* (0001) face of β-Si3N4 bearing 6.0 NH2 and 6.0 NH per 100 Å², reaction N-AlEt2* + NH3 + NH3 → N-AlEt(NH2)* + C2H6 + NH3 (co-reactant's ligand exchange; following N-H* + AlEt3 → N-AlEt2* + C2H6; the grafted Al is bonded to one N and two NH2 of the surface), periodic cell with a 1.50 nm² cross section: RPBE//r2SCAN+rVV10 (remark: not checked against measurements; includes a rearrangement of the surface; other bonds change too) co-adsorption energy of both molecules before reaction (negative if bound) -1.00 eV
* bare α-quartz SiO2(0001), closed by siloxane bridges, etch step (*O)3SiF + HF(g) + NH3(g) → (*O)2SiF2 + *OH + NH3(g) (HF breaking the Si-O back bond, with NH3 as the proton's relay; once the site has reacted with 1 HF), 1.44 nm² cell: RPBE//r2SCAN+rVV10 (remark: not checked against measurements) co-adsorption energy of both molecules before reaction (negative if bound) -0.45 eV, reaction energy (from the separated reactants to the separated products) 0.01 eV, reaction energy (from the separated reactants to the separated products, at the best site found) -0.07 eV, reaction energy (from the separated reactants to the adsorbed products, before desorption) -0.12 eV, desorption energy of the gaseous product 0.13 eV